{"formula": "monoclinic Y4SnSbSe2", "sg": "No. 10", "xc": "GGA-PBEsol", "Debye temperature (elastic) [K]": 287.6}
{"formula": "(100)-oriented orthorhombic NbRh5 surface", "sg": "No. 65", "case": "3.8 Å film", "xc": "DFT-LDA", "DOS near E_F (about ±0.2 eV) [states/eV per atom]": 1.885}